Calculated properties

Compound, Symmetry, Functional, B_0 [GPa]
ScVOs2, "Fm-3m, #225", r2SCAN, 242
Ta3Zn, P4/nmm, r2SCAN, 169
CrSnAsO6, "P42nm, #102", r2SCAN+U, 227
Li2PbO3, "C2/m, #12", r2SCAN, 84
La2HfN3, "C2/m, #12", r2SCAN, 167
Li2Ti2As2O, I4/mmm, r2SCAN, 75
MoTc2Si, Fm-3m, r2SCAN, 290
PtTe2, P-3m1, r2SCAN+rVV10, 57